[an independent-particle absorption spectrum with spin-orbit coupling (r2SCAN, with HSE06's shift)] Ba3SiO5 (tribarium silicate) (I4/mcm), gap: HSE06, wavelength: 589, thickness: 500: calculated absorption onset offset E_onset − Eg including SOC = 0.54 eV, n(589 nm) with SOC = 1.87, Δn (589 nm, with SOC) = 0.010
[an independent-particle absorption spectrum with spin-orbit coupling (r2SCAN, with G0W0's shift)] Mg3Nb6O11 (P-3m1), gap: G0W0, wavelength: 589, thickness: 500: calculated absorption onset offset E_onset − Eg including SOC = 0.48 eV, n(589 nm) with SOC = 3.07, Δn (589 nm, with SOC) = 0.284
[an independent-particle absorption spectrum with spin-orbit coupling (r2SCAN, with HSE06's shift)] BaGeTeO6 (P-6c2), gap: HSE06, wavelength: 589, thickness: 500: calculated absorption onset offset E_onset − Eg including SOC = 0.61 eV, n(589 nm) with SOC = 1.81, Δn (589 nm, with SOC) = 0.024